First-principles data

Calculations on Ba2ScGaS5 (space group Cmc2_1) with r2SCAN+rVV10 yield an incompressibility K of 48.9 GPa.
With r²SCAN, we obtain for C6H6BiCl4N3 (space group P-1) a bandgap (r2SCAN, SOC not included) of 3.10 eV.
With r2SCAN with spin–orbit coupling, we obtain for RbAuI2 (space group R-3m) a valence-band spin-splitting energy of 0.00 meV, a spin-splitting parameter α of the valence band of 0.00 eV Å, a spin-orbit-induced spin splitting in the conduction band of 0.00 meV and a coefficient α of the linear-in-k spin splitting in the conduction band of 0.00 eV Å.
Calculations on HoFe2Ge2 (space group I4/mmm) with r²SCAN yield a 5d-projected local density of states at the Fermi level per eV per holmium atom of 0.35, a 3d-projected local density of states at the Fermi level per eV per iron atom of 0.40, a 4s-projected local density of states at the Fermi level per eV per germanium atom of 0.015 and a 4p-projected local density of states at the Fermi level per eV per germanium atom of 0.15.